HISS predicts that As on Ga's site near the interface of Al2O3 on As-terminated In0.5Ga0.5As(001) (2.2 Å into the In0.5Ga0.5As from interface 2, the lower As-terminated (001) face of In0.5Ga0.5As against Al2O3, at a site bonded to 4 As) (remark: one site in one model; shallow levels aren't counted; includes a wider rearrangement of the stack) has a q(E<sub>F</sub> = E<sub>VBM</sub>), In<sub>0.5</sub>Ga<sub>0.5</sub>As of 2 e and a q(E<sub>F</sub> = E<sub>CBM</sub>), In<sub>0.5</sub>Ga<sub>0.5</sub>As of 0.00 e.